Computed values

Within r2SCAN+rVV10, Br adsorbed on clean Si(100)-p(2×2) with tilted dimers, 13.5 atoms/nm² (lateral cell area of 1.18 nm²) (remark: a rebuilt layer, which a real surface needn't reach; this method missed its lab check on level shifts) is found to have a slab VBM vs. vacuum of -6.15 eV and a LUMO energy of the slab with respect to the vacuum level of -4.62 eV.
Within r2SCAN+rVV10, the etch step (*N)2SiF2 + HF(g) + NH3(g) → (*N)SiF3 + *NH + NH3(g) (HF breaking the Si-N back bond, with NH3 as the proton's relay; once the site has reacted with 1 HF) on Si₃N₄ (amorphous, surface F: 4.3 nm⁻², surface NH: 4.3 nm⁻²) (central Si with r(Si–F) = 1.58, 1.58 Å and r(Si–N) = 1.72, 1.74 Å before reaction, scissile bond 1.72 Å, A_cell = 1.16 nm²) (remark: its edge-sharing tetrahedra may be unusually reactive; one patch of a glass that a learned potential made; one site of one small amorphous model; the surface is metastable, as it has a lower form) is found to have a slab HOMO energy vs. vacuum after reaction, with any gas-phase product removed of -6.07 eV, a vacuum-aligned lowest unoccupied level of the product slab, free of gaseous products of -1.87 eV and a Δμ⊥ per cell (outward positive, post-step minus pre-step surface, any gas product gone) of 0.13 e Å.
The etch step (*O)3SiF + CF4(g) → (*O)2SiF2 + *OCF3 (CF4 breaking the Si-O back bond) on α-cristobalite SiO2(101) with 4.9 single silanols per nm² (1.63 nm² cell) was studied in r2SCAN+rVV10, where its slab HOMO energy vs. vacuum before the reaction step equals -8.21 eV, its E_LUMO (slab, before reaction, vs. vacuum) equals -1.53 eV and its μ⊥(TS) − μ⊥(initial surface) per cell, positive toward the vacuum equals 0.49 e Å.